Computed values

| Compound | Symmetry | Case | Functional | Remark | Interstitial O–vacancy binding energy without zero-point correction (positive = attractive) [eV] | Zero-point-corrected vacancy binding energy E_bind of interstitial O (ZPE from r2SCAN, positive when binding is favorable) [eV] |
|---|---|---|---|---|---|---|
| tungsten monocarbide | #187 | O bound to the W vacancy, 5 W and 1 C around the O atom, C of the host moved out of lattice position | PBEsol on rescaled r2SCAN geometries | not checked against measurements | 4.44 | 4.49 |